Calculated properties

* (100) LiF, ligand transfer F* + AlH(CH3)2 → H* + AlF(CH3)2, which hands H to a top Li atom (originally bonded to 5 F), surface area of 1.18 nm² per cell: r²SCAN+rVV10 (remark: the ligand ends on another atom) zero-point correction to the reaction energy (from the separated reactants to the separated products) -0.01 eV
* Ta(110) with 3.3 Br/nm² on the terrace, etch step *TaBr2 + *Br → TaBr3(g) (the Ta is an adatom, and takes Br from the terrace), surface area of 1.23 nm² per cell: r²SCAN+rVV10 (remark: other bonds change too; the open-shell product is less sure) zero-point correction to the reaction energy (to the separated products) -0.03 eV
* H-terminated Si(100)-(2×1) (one H per dimer atom), etch step (*Si)SiI3 + I2(g) → *SiI + SiI4(g) (I2 breaking the last Si-Si back bond; once the site has reacted with 2 HI), simulation cell of 1.18 nm²: r²SCAN+rVV10 (remark: may include the relief of strain in an etched pit) zero-point correction to the reaction energy (from the separated reactants to the separated products) 0.01 eV
* (0001) surface of β-Si3N4 with 6.0 NH2 nm⁻² and 6.0 NH nm⁻², etch step (*N)2(*NH)SiF + HF(g) + NH3(g) → (*N)(*NH)SiF2 + *NH + NH3(g) (HF breaking the Si-N back bond (to *N), with NH3 as the proton's relay), surface area of 1.50 nm² per cell: r²SCAN+rVV10 zero-point correction to the reaction energy (from the separated reactants to the separated products) 0.12 eV